[RS-DDH] AlSiP (R3m): calculated minimum direct band gap = 2.518 eV
[r2SCAN] MgAg2SiSe2S2 (Pc): polycrystalline P-wave velocity = 4.143 km/s, polycrystalline transverse sound velocity = 1.907 km/s, Debye temperature from elastic wave velocities = 224.1 K
[rVV10] Ge3S2Se4 (P3m1) (remark: without LO-TO splitting): maximum zone-center phonon frequency (no LO-TO splitting) = 325 1/cm
[PBEsol] francium gold selenide (FrAuSe) (Cmcm): static relative permittivity = 9
[r2SCAN+rVV10] Co5SbTe2 (I4/mmm): lowest optical-branch frequency at the BZ center (negative for an imaginary mode) = 81.78 1/cm
[r2SCAN+rVV10] ZnNi2Cu3 intermetallic (P6/mmm), on the lattice of MgNi2Cu3: net magnetization = 0.0 μ_B/atom
[r2SCAN] beryllium silver vanadium oxide (BeAgVO4) (I-4) (remark: doubtful): reciprocal of the direction-averaged inverse hole effective mass = 2.546 m_0
[PBEsol] magnesium cadmium zinc oxide (Mg2CdZnO4) (Cm), +0.5% biaxial strain in the (001) plane: calculated minimum direct band gap = 1.337 eV